We ran r2SCAN+rVV10 on C2H2Cu3I2N3 in P2/c and found that its copper 3d occupation number per atom is 9.8, its occupied Cu 3d band centre relative to the VBM is -1.65 eV, its carbon 2p occupation number per atom is 2.2, its occupied C 2p band centre relative to the VBM is -6.32 eV, its nitrogen 2p occupation number per atom is 3.1 and its occupied N 2p band centre relative to the VBM is -5.72 eV.